Relaxed structures from a DFT study of an O vacancy near the interface of orthorhombic HfO2(100) on amorphous SiO2

They can include metastable forms and reference structures, such as a clean host or a free molecule. Learned potentials proposed many of the starting structures, and made any amorphous part.

A reaction's end (H2Hf50O173Si37), relaxed in r2SCAN:
262
Lattice="11.2608 0 0 0.0512 11.2991 0 0 0 25.829" pbc="T T T"
O 9.633 7.981 0.009
O 11.151 10.23 0.033
O 6.701 1.072 0.12
O 2.867 6.018 0.167
O 4.925 7.64 0.216
O 9.264 1.887 0.268
O 0.326 6.763 0.334
O 7.226 8.844 0.272
O 4.859 4.142 0.408
O 2.439 10.918 0.388
Hf 2.4 1.839 0.943
Hf 9.065 4.106 0.931
Hf 1.082 4.951 0.941
Hf 3.537 9.293 1.085
Hf 11.241 8.581 1.187
Hf 6.798 10.692 1.248
Hf 5.873 2.783 1.333
Hf 4.611 5.869 1.285
Hf 10.415 0.612 1.429
Hf 8.189 7.379 1.403
O 8.748 10.697 1.745
O 4.22 1.589 1.783
O 10.857 3.672 1.824
O 6.548 6.182 1.867
O 1.841 8.419 1.89
O 7.664 3.312 2.395
O 2.011 3.389 2.422
O 5.314 10.046 2.396
O 0.94 1.085 2.451
O 8.854 5.579 2.563
O 4.143 7.873 2.64
O 9.888 7.895 2.555
O 6.462 1.008 2.712
O 3.208 5.562 2.656
O 10.987 10.189 2.673
O 0.715 6.092 2.946
O 5.283 3.984 3.021
O 7.476 8.613 3.001
O 3.011 10.666 3.027
O 9.755 1.611 3.11
Hf 4.591 0.505 3.598
Hf 0.255 2.834 3.6
Hf 7.026 5.087 3.627
Hf 2.406 7.293 3.605
Hf 9.233 9.65 3.71
Hf 7.912 1.797 4.006
Hf 3.409 4.051 3.999
Hf 10.259 6.269 4.008
Hf 5.624 8.548 3.953
Hf 1.252 10.831 3.977
O 3.473 1.952 4.457
O 10.279 4.203 4.504
O 5.788 6.482 4.47
O 1.231 8.739 4.497
O 8.051 11.038 4.525
O 0.491 1.28 5.022
O 7.255 3.541 5.028
O 9.515 8.066 5.048
O 5.031 10.305 5.013
O 2.729 5.798 5.107
O 1.652 3.533 5.189
O 8.42 5.793 5.195
O 3.908 8.046 5.233
O 6.136 1.276 5.298
O 10.659 10.33 5.257
O 4.633 4.237 5.715
O 0.157 6.497 5.723
O 6.899 8.77 5.686
O 2.43 11.03 5.728
O 9.109 2 5.757
Hf 2.273 1.792 6.262
Hf 9.055 4.058 6.269
Hf 4.539 6.323 6.257
Hf 0.068 8.588 6.26
Hf 6.806 10.828 6.264
Hf 10.31 0.612 6.609
Hf 5.8 2.855 6.624
Hf 1.356 5.104 6.638
Hf 8.078 7.381 6.582
Hf 3.616 9.629 6.605
O 6.383 6.175 7.101
O 1.904 8.483 7.123
O 4.092 1.704 7.173
O 10.882 3.955 7.15
O 8.619 10.773 7.173
O 0.814 1.127 7.603
O 9.859 7.904 7.625
O 5.373 10.19 7.644
O 7.575 3.406 7.664
O 3.145 5.622 7.676
O 8.726 5.639 7.821
O 4.26 7.925 7.829
O 10.988 10.159 7.819
O 6.469 1.127 7.936
O 1.99 3.359 7.863
O 0.761 6.202 8.344
O 7.486 8.51 8.319
O 9.703 1.742 8.42
O 5.229 3.899 8.423
O 3.043 10.753 8.381
Hf 0.18 2.861 8.906
Hf 6.886 5.181 8.879
Hf 2.503 7.372 8.871
Hf 9.187 9.661 8.859
Hf 4.665 0.641 8.958
Hf 7.841 1.89 9.237
Hf 10.176 6.347 9.165
Hf 1.21 10.78 9.19
Hf 3.391 4.011 9.332
Hf 5.658 8.668 9.269
O 1.212 8.694 9.646
O 5.662 6.566 9.665
O 10.183 4.26 9.803
O 8.309 11.26 9.95
O 3.461 1.948 9.984
O 0.512 1.207 10.13
O 2.715 5.786 10.246
O 9.561 8.079 10.195
O 5.108 10.428 10.241
O 10.659 10.244 10.346
O 7.345 3.624 10.377
O 8.325 5.959 10.372
O 1.51 3.522 10.482
O 3.859 8.168 10.505
O 6.144 1.44 10.572
O 6.996 8.957 10.906
O 4.645 4.287 11.027
O 11.253 6.441 11.021
H 9.133 2.181 11.103
O 2.198 10.835 11.118
Hf 4.412 6.393 11.435
Hf 0.143 8.533 11.418
Hf 8.955 4.351 11.469
Hf 9.975 0.332 11.617
Hf 2.082 1.647 11.574
Hf 6.688 10.94 11.636
Hf 8.186 7.566 11.809
Hf 1.232 5.107 11.919
Hf 5.87 3.043 12.106
O 6.349 6.367 12.133
O 1.83 8.241 12.3
Hf 3.319 9.541 12.296
O 10.717 3.946 12.492
O 8.43 11.089 12.537
O 0.209 1.461 12.588
O 2.98 5.841 12.809
O 3.481 0.94 12.899
O 9.857 8.156 12.857
O 10.955 10.281 12.892
O 2.116 3.299 12.955
O 8.755 5.832 12.956
O 6.096 1.252 13.086
O 5.2 10.337 13.059
O 7.461 3.833 13.158
O 4.591 7.736 13.151
Si 10.755 2.634 13.447
Si 6.075 7.234 13.548
O 7.264 8.281 13.507
H 9.355 2.167 13.583
O 4.636 3.418 13.611
Si 4.797 0.499 13.75
O 0.77 5.823 13.774
Si 10.318 9.253 13.987
Si 7.803 5.167 14.119
Si 3.143 3.473 14.235
O 2.732 9.848 14.188
Si 2.254 6.089 14.315
O 6.481 6.022 14.599
O 0.328 8.71 14.802
O 0.146 2.776 14.887
O 2.877 4.824 15.099
O 9.186 9.601 15.088
O 2.534 7.401 15.193
Si 1.9 8.896 15.177
O 4.789 0.673 15.373
O 2.876 2.317 15.359
O 8.719 4.971 15.433
O 0.463 0.32 15.978
Si 11.223 1.838 16.185
Si 4.098 1.85 16.297
O 9.519 7.348 16.4
O 9.621 1.725 16.475
O 5.061 3.159 16.497
Si 9.202 8.938 16.584
Si 9.425 5.76 16.683
O 1.809 9.49 16.703
O 10.818 5.003 17.023
Si 0.594 10.467 17.137
O 7.514 3.073 17.253
O 0.683 2.648 17.381
O 7.772 9.131 17.371
O 10.428 9.686 17.361
Si 6.051 3.562 17.706
O 3.654 1.426 17.812
Si 8.753 2.193 17.753
Si 11.107 3.823 18.116
O 6.103 5.134 18.129
O 8.633 5.568 18.063
O 8.169 0.906 18.526
O 0.897 11.293 18.498
O 9.747 3.101 18.669
Si 7.072 8.908 18.844
O 5.585 2.708 19.001
Si 7.343 5.804 18.97
O 5.46 9.053 19.139
Si 4.239 1.855 19.282
O 0.699 4.357 19.346
O 7.311 7.377 19.257
O 1.327 6.916 19.692
O 7.791 9.957 19.845
Si 8.444 0.107 19.898
Si 0.342 10.937 19.971
O 4.652 0.528 20.085
O 0.543 9.356 20.089
O 10.057 11.257 20.125
O 3.308 2.688 20.342
O 7.498 5.08 20.401
Si 1.195 5.456 20.378
O 3.095 8.781 20.414
Si 1.574 8.249 20.581
Si 4.707 8.805 20.576
O 2.653 5.115 20.951
O 1.038 0.475 21.112
O 7.914 0.984 21.126
O 5.111 4.364 21.159
O 5.185 7.442 21.315
Si 3.601 3.91 21.402
O 0.188 5.542 21.648
Si 4.694 0.193 21.673
Si 6.603 4.644 21.67
O 5.133 9.935 21.664
O 1.111 7.943 22.111
O 7.252 3.306 22.273
O 3.285 0.409 22.376
Si 7.234 1.706 22.365
Si 1.717 0.67 22.545
O 5.732 1.129 22.483
O 6.495 5.791 22.812
Si 0.459 6.627 22.822
Si 5.452 7.032 22.863
O 3.433 3.66 23.005
O 1.431 2.15 23.136
O 4.071 6.694 23.621
O 1.23 10.894 23.647
O 8.079 1.385 23.72
O 10.354 6.78 23.665
O 6.157 8.23 23.722
O 1.603 6.188 23.86
Si 2.556 2.855 24.111
Si 2.814 6.951 24.643
O 3.343 1.741 24.958
O 2.635 8.479 25.144
Si 7.899 1.908 25.217
Si 10.137 6.434 25.248
Si 5.855 8.679 25.226
Si 1.139 11.07 25.232
O 1.892 3.58 25.467
O 10.631 4.78 25.489
O 7.413 3.41 25.582
O 5.181 10.102 25.612
O 0.586 1.241 25.754
O 8.59 5.885 25.793

A reaction's end (H2Hf50O173Si37), relaxed in HSE06:
262
Lattice="11.2608 0 0 0.0512 11.2991 0 0 0 25.829" pbc="T T T"
O 9.646 7.973 0.011
O 11.165 10.221 0.038
O 6.712 1.08 0.149
O 2.875 6.01 0.157
O 4.94 7.643 0.219
O 9.272 1.91 0.292
O 0.342 6.766 0.322
O 7.24 8.847 0.264
O 4.871 4.15 0.42
O 2.446 10.918 0.384
Hf 2.397 1.835 0.945
Hf 9.076 4.117 0.949
Hf 1.091 4.961 0.956
Hf 3.547 9.292 1.083
Hf 11.252 8.572 1.191
Hf 4.618 5.875 1.289
Hf 6.805 10.686 1.257
Hf 10.421 0.609 1.43
Hf 5.878 2.794 1.351
Hf 8.194 7.38 1.4
O 4.22 1.608 1.786
O 10.865 3.702 1.845
O 8.755 10.709 1.751
O 6.553 6.191 1.877
O 1.854 8.43 1.894
O 0.94 1.092 2.445
O 7.667 3.325 2.415
O 2.011 3.391 2.433
O 5.312 10.055 2.397
O 8.855 5.592 2.572
O 4.151 7.877 2.641
O 9.885 7.905 2.553
O 6.461 1.015 2.719
O 3.204 5.565 2.652
O 10.992 10.191 2.669
O 0.719 6.123 2.942
O 5.289 4.005 3.026
O 7.478 8.642 2.983
O 3.017 10.684 3.019
O 9.766 1.625 3.106
Hf 4.591 0.513 3.596
Hf 0.259 2.837 3.604
Hf 7.031 5.097 3.637
Hf 2.415 7.295 3.607
Hf 9.237 9.659 3.705
Hf 7.919 1.809 4.01
Hf 3.417 4.057 4.008
Hf 10.265 6.278 4.011
Hf 5.633 8.557 3.957
Hf 1.261 10.834 3.972
O 3.488 1.967 4.461
O 10.304 4.224 4.517
O 5.805 6.502 4.479
O 1.25 8.75 4.5
O 8.072 11.059 4.529
O 0.51 1.282 5.01
O 7.273 3.557 5.041
O 9.531 8.075 5.045
O 5.048 10.317 5.012
O 2.739 5.803 5.108
O 1.669 3.535 5.21
O 8.435 5.807 5.196
O 3.927 8.05 5.237
O 10.673 10.336 5.242
O 6.155 1.296 5.3
O 9.129 2.025 5.745
O 4.655 4.253 5.713
O 0.172 6.511 5.721
O 6.923 8.794 5.674
O 2.457 11.046 5.71
Hf 0.072 8.595 6.249
Hf 2.288 1.793 6.263
Hf 9.068 4.072 6.272
Hf 4.552 6.322 6.262
Hf 6.822 10.852 6.263
Hf 10.318 0.626 6.588
Hf 5.827 2.869 6.642
Hf 8.082 7.399 6.581
Hf 3.635 9.638 6.597
Hf 1.353 5.107 6.65
O 6.396 6.209 7.107
O 1.911 8.523 7.126
O 4.106 1.743 7.179
O 10.888 3.963 7.167
O 8.633 10.795 7.17
O 0.819 1.131 7.57
O 9.86 7.933 7.627
O 5.391 10.2 7.634
O 7.598 3.434 7.684
O 3.141 5.639 7.673
O 8.744 5.665 7.813
O 4.262 7.944 7.836
O 10.992 10.17 7.789
O 6.492 1.146 7.934
O 1.975 3.375 7.912
O 0.764 6.237 8.337
O 7.501 8.537 8.32
O 9.728 1.746 8.4
O 5.24 3.938 8.413
O 3.07 10.78 8.353
Hf 4.716 0.639 8.928
Hf 0.158 2.863 8.935
Hf 6.924 5.196 8.886
Hf 2.497 7.396 8.855
Hf 9.197 9.701 8.856
Hf 1.221 10.774 9.12
Hf 10.166 6.398 9.165
Hf 7.893 1.93 9.305
Hf 3.411 4.013 9.326
Hf 5.684 8.674 9.271
O 1.208 8.727 9.636
O 5.686 6.584 9.67
O 10.262 4.325 9.824
O 3.515 1.952 9.968
O 8.305 11.265 9.974
O 0.632 1.208 10.07
O 2.729 5.807 10.23
O 9.565 8.137 10.208
O 5.148 10.438 10.225
O 10.667 10.343 10.32
O 7.33 3.672 10.373
O 8.369 5.954 10.364
O 3.874 8.167 10.504
O 6.151 1.455 10.579
O 1.594 3.528 10.597
O 7.004 8.957 10.931
O 4.665 4.294 11.021
O 11.265 6.545 10.991
O 2.255 10.809 11.08
Hf 4.45 6.379 11.41
Hf 0.122 8.647 11.409
Hf 2.151 1.545 11.477
Hf 9.023 4.256 11.472
Hf 9.907 0.449 11.59
Hf 6.701 10.955 11.645
Hf 1.231 5.255 11.823
Hf 8.205 7.537 11.808
Hf 5.903 3.037 12.084
O 6.367 6.352 12.13
O 1.812 8.219 12.271
Hf 3.337 9.471 12.268
O 10.81 3.982 12.486
O 0.262 1.484 12.554
O 8.428 11.161 12.571
O 3.007 5.794 12.793
O 9.867 8.167 12.85
O 3.433 0.987 12.927
O 10.934 10.309 12.875
O 8.76 5.79 12.951
O 5.162 10.359 13.037
O 6.041 1.265 13.096
O 4.605 7.72 13.129
O 1.883 3.269 13.226
O 7.448 3.801 13.199
Si 0.271 2.858 13.377
O 4.521 3.404 13.541
Si 6.088 7.218 13.54
O 7.273 8.261 13.507
Si 4.746 0.504 13.745
O 0.804 5.836 13.741
Si 10.319 9.274 13.974
Si 7.8 5.149 14.113
O 2.737 9.847 14.146
Si 3.151 3.502 14.343
Si 2.281 6.113 14.282
O 6.469 6.004 14.587
O 11.005 2.672 14.84
O 0.333 8.728 14.781
O 2.893 4.88 15.135
Si 1.902 8.914 15.142
O 9.195 9.588 15.092
O 2.548 7.425 15.156
H 7.592 0.272 15.402
O 4.696 0.664 15.37
O 2.827 2.357 15.444
O 8.684 4.981 15.449
H 7.017 0.133 15.85
O 0.393 0.301 15.958
Si 11.042 1.769 16.176
Si 4.063 1.828 16.334
O 9.504 7.345 16.409
O 5.029 3.139 16.494
O 9.494 1.576 16.585
Si 9.204 8.932 16.588
Si 9.388 5.764 16.689
O 1.822 9.514 16.665
O 10.781 5.012 17.031
Si 0.591 10.456 17.119
O 0.562 2.637 17.291
O 7.467 3.079 17.275
O 7.783 9.128 17.395
O 10.443 9.659 17.359
Si 6.006 3.58 17.703
O 3.644 1.401 17.845
Si 8.663 2.174 17.826
Si 11.049 3.809 18.095
O 6.063 5.154 18.107
O 8.598 5.57 18.067
O 0.918 11.28 18.476
O 8.025 0.962 18.664
O 9.696 3.101 18.672
Si 7.068 8.899 18.859
O 5.527 2.756 19.005
Si 7.305 5.799 18.965
O 5.455 9.052 19.148
Si 4.225 1.857 19.307
O 0.669 4.314 19.321
O 7.285 7.366 19.266
O 1.272 6.883 19.663
Si 8.426 0.081 19.949
O 7.788 9.928 19.875
Si 0.339 10.921 19.939
O 10.053 11.25 20.024
O 4.688 0.549 20.106
O 0.542 9.343 20.054
O 3.274 2.666 20.358
O 7.443 5.053 20.383
Si 1.161 5.422 20.351
O 3.078 8.709 20.379
Si 1.546 8.213 20.546
Si 4.683 8.781 20.571
O 2.63 5.097 20.901
O 0.998 0.444 21.115
O 5.072 4.341 21.196
O 7.982 0.88 21.253
O 5.186 7.436 21.322
Si 3.557 3.899 21.405
O 0.184 5.508 21.645
Si 4.68 0.185 21.686
Si 6.575 4.615 21.667
O 5.059 9.917 21.666
O 1.071 7.923 22.071
O 7.23 3.264 22.237
O 3.261 0.441 22.353
Si 7.236 1.671 22.405
Si 1.689 0.66 22.54
O 5.741 1.077 22.512
O 6.493 5.771 22.802
Si 0.454 6.609 22.808
Si 5.461 7.021 22.864
O 3.353 3.665 23
O 1.382 2.131 23.14
O 4.086 6.689 23.628
O 1.237 10.879 23.649
O 10.357 6.755 23.663
O 6.169 8.217 23.723
O 8.079 1.407 23.765
O 1.615 6.211 23.839
Si 2.503 2.845 24.112
Si 2.824 6.951 24.641
O 3.308 1.739 24.946
O 2.656 8.474 25.147
Si 5.868 8.675 25.224
Si 1.146 11.063 25.233
Si 7.904 1.923 25.256
Si 10.148 6.43 25.251
O 1.869 3.57 25.477
O 10.637 4.786 25.509
O 7.414 3.42 25.615
O 5.199 10.098 25.615
O 0.584 1.228 25.754
O 8.602 5.887 25.802

A reaction's end (H2Hf50O173Si37), relaxed in HSE06:
262
Lattice="11.2608 0 0 0.0512 11.2991 0 0 0 25.829" pbc="T T T"
O 9.638 7.963 0.014
O 11.167 10.207 0.029
O 6.708 1.069 0.13
O 2.866 6.005 0.157
O 4.927 7.636 0.22
O 9.268 1.898 0.288
O 0.333 6.754 0.326
O 7.229 8.833 0.268
O 4.863 4.144 0.418
O 2.444 10.914 0.387
Hf 2.392 1.825 0.942
Hf 9.07 4.105 0.946
Hf 1.084 4.95 0.956
Hf 3.541 9.291 1.1
Hf 11.248 8.562 1.188
Hf 6.8 10.681 1.248
Hf 5.871 2.784 1.342
Hf 4.609 5.868 1.287
Hf 10.417 0.593 1.423
Hf 8.188 7.368 1.404
O 8.75 10.69 1.74
O 4.215 1.595 1.782
O 10.859 3.693 1.843
O 6.543 6.179 1.88
O 1.847 8.418 1.901
O 0.935 1.077 2.443
O 7.66 3.312 2.408
O 2.003 3.379 2.43
O 5.317 10.04 2.4
O 8.846 5.579 2.575
O 4.146 7.862 2.646
O 9.885 7.889 2.554
O 6.456 1.005 2.696
O 3.199 5.552 2.652
O 10.987 10.177 2.663
O 0.714 6.105 2.947
O 5.283 3.986 3.027
O 7.477 8.613 2.992
O 3.016 10.664 3.013
O 9.761 1.61 3.095
Hf 4.595 0.502 3.593
Hf 0.252 2.822 3.599
Hf 7.024 5.08 3.636
Hf 2.408 7.28 3.613
Hf 9.234 9.637 3.704
Hf 7.911 1.792 3.994
Hf 3.408 4.043 4.005
Hf 10.259 6.261 4.014
Hf 5.63 8.537 3.959
Hf 1.258 10.813 3.967
O 3.473 1.95 4.451
O 10.296 4.204 4.515
O 5.804 6.48 4.49
O 1.247 8.735 4.503
O 8.052 11.037 4.503
O 0.503 1.266 5.011
O 7.261 3.537 5.037
O 9.522 8.055 5.047
O 5.036 10.297 5.007
O 2.737 5.79 5.113
O 1.659 3.524 5.208
O 8.433 5.779 5.208
O 3.926 8.031 5.242
O 10.67 10.313 5.23
O 6.133 1.277 5.263
O 9.12 2.003 5.72
O 4.638 4.237 5.715
O 0.168 6.495 5.721
O 6.911 8.764 5.679
O 2.445 11.03 5.706
Hf 6.809 10.83 6.242
Hf 2.281 1.777 6.254
Hf 9.062 4.043 6.269
Hf 4.556 6.305 6.271
Hf 0.056 8.578 6.256
Hf 10.317 0.607 6.574
Hf 5.815 2.85 6.619
Hf 1.354 5.103 6.649
Hf 8.074 7.369 6.594
Hf 3.615 9.617 6.596
O 6.397 6.158 7.131
O 1.902 8.482 7.118
O 8.636 10.764 7.118
O 4.091 1.727 7.161
O 10.883 3.965 7.167
O 0.823 1.123 7.593
O 9.858 7.894 7.63
O 5.373 10.177 7.625
O 7.593 3.392 7.678
O 3.143 5.622 7.685
O 8.734 5.625 7.842
O 4.252 7.92 7.84
O 10.988 10.164 7.795
O 6.455 1.124 7.858
O 1.969 3.372 7.906
O 9.729 1.729 8.325
O 7.495 8.499 8.31
O 5.262 3.9 8.424
O 0.762 6.214 8.355
O 3.034 10.763 8.352
Hf 9.171 9.693 8.85
Hf 4.699 0.611 8.909
Hf 0.165 2.865 8.914
Hf 6.937 5.137 8.914
Hf 2.48 7.402 8.863
Hf 1.183 10.815 9.146
Hf 7.874 1.823 9.207
Hf 10.161 6.356 9.189
Hf 3.413 4.02 9.312
Hf 5.682 8.655 9.258
O 1.193 8.764 9.631
O 5.715 6.559 9.673
O 8.038 11.129 9.771
O 3.512 1.948 9.92
O 10.27 4.27 9.87
O 0.59 1.256 10.139
O 2.756 5.816 10.235
O 9.559 8.124 10.204
O 5.097 10.406 10.219
O 7.443 3.54 10.439
O 8.385 5.897 10.42
O 10.598 10.407 10.352
O 6.124 1.437 10.543
O 3.869 8.15 10.492
H 9.291 1.95 10.59
O 1.65 3.55 10.599
O 6.962 8.899 10.932
O 4.695 4.293 11.005
O 11.285 6.559 10.989
O 2.257 10.849 11.088
Hf 4.484 6.385 11.402
Hf 0.103 8.669 11.392
Hf 2.212 1.586 11.479
Hf 9.056 4.208 11.599
Hf 6.7 10.926 11.571
Hf 10.055 0.542 11.785
Hf 1.288 5.298 11.829
Hf 8.21 7.527 11.803
Hf 5.903 3.032 12.086
O 6.386 6.359 12.159
O 1.802 8.244 12.247
Hf 3.348 9.478 12.244
O 8.448 11.149 12.431
H 9.294 2.328 12.543
O 10.928 4.029 12.463
O 0.437 1.492 12.678
O 3.063 5.828 12.81
O 9.875 8.176 12.848
O 3.521 1.068 12.902
O 10.957 10.315 12.931
O 8.794 5.782 12.986
O 5.166 10.377 13.017
O 6.122 1.262 13.08
O 4.625 7.768 13.104
O 1.949 3.351 13.247
O 7.39 3.867 13.218
Si 0.342 2.917 13.413
Si 6.097 7.265 13.543
O 7.299 8.287 13.501
O 4.578 3.445 13.567
Si 4.813 0.527 13.728
O 0.857 5.881 13.753
Si 10.328 9.25 13.998
Si 7.777 5.189 14.142
O 2.724 9.879 14.114
Si 2.332 6.147 14.298
Si 3.206 3.545 14.365
O 6.468 6.074 14.618
O 0.344 8.708 14.801
O 11.061 2.759 14.874
Si 1.918 8.943 15.131
O 9.196 9.591 15.1
O 2.948 4.921 15.162
O 2.6 7.47 15.156
O 4.775 0.694 15.354
O 2.875 2.374 15.439
O 8.658 5.01 15.48
O 0.391 0.333 15.951
Si 11.051 1.805 16.174
Si 4.112 1.84 16.324
O 9.508 7.36 16.439
O 5.051 3.169 16.5
O 9.493 1.612 16.553
Si 9.209 8.948 16.603
O 1.838 9.558 16.648
Si 9.387 5.778 16.715
O 10.777 5.012 17.038
Si 0.599 10.486 17.11
O 0.568 2.639 17.317
O 7.477 3.103 17.276
O 7.786 9.156 17.404
O 10.454 9.683 17.355
Si 6.021 3.605 17.714
O 3.688 1.4 17.831
Si 8.668 2.185 17.811
Si 11.047 3.814 18.108
O 6.078 5.177 18.123
O 8.616 5.583 18.105
O 0.927 11.294 18.476
O 8.033 0.956 18.627
O 9.696 3.097 18.678
Si 7.064 8.919 18.866
O 5.545 2.773 19.01
Si 7.315 5.82 18.989
O 5.449 9.058 19.15
Si 4.245 1.865 19.3
O 0.662 4.32 19.335
O 7.296 7.39 19.276
O 1.267 6.887 19.668
Si 8.425 0.102 19.934
O 7.775 9.954 19.884
Si 0.337 10.929 19.934
O 0.536 9.351 20.049
O 10.051 11.259 20.012
O 4.708 0.561 20.105
O 3.283 2.674 20.341
O 7.444 5.077 20.408
Si 1.156 5.429 20.36
O 3.069 8.713 20.38
Si 1.536 8.22 20.548
Si 4.675 8.784 20.572
O 2.626 5.1 20.906
O 0.992 0.445 21.117
O 7.984 0.929 21.222
O 5.069 4.351 21.197
O 5.179 7.439 21.322
Si 3.556 3.9 21.401
Si 4.684 0.192 21.683
Si 6.567 4.627 21.683
O 0.178 5.514 21.65
O 5.048 9.921 21.666
O 1.057 7.932 22.072
O 3.263 0.462 22.339
O 7.218 3.277 22.256
Si 7.239 1.682 22.4
Si 1.69 0.662 22.538
O 5.753 1.07 22.515
O 6.477 5.779 22.819
Si 0.442 6.617 22.812
Si 5.445 7.029 22.868
O 3.351 3.657 22.995
O 1.375 2.129 23.14
O 4.068 6.701 23.628
O 1.251 10.874 23.645
O 10.345 6.755 23.666
O 6.154 8.226 23.724
O 8.09 1.406 23.753
O 1.603 6.218 23.843
Si 2.499 2.841 24.11
Si 2.811 6.955 24.648
O 3.304 1.734 24.942
Si 7.903 1.914 25.246
O 2.64 8.476 25.159
Si 5.856 8.67 25.229
Si 1.148 11.052 25.229
Si 10.139 6.421 25.253
O 1.865 3.564 25.475
O 10.63 4.776 25.506
O 7.411 3.41 25.608
O 5.189 10.093 25.622
O 0.58 1.216 25.749
O 8.595 5.876 25.804
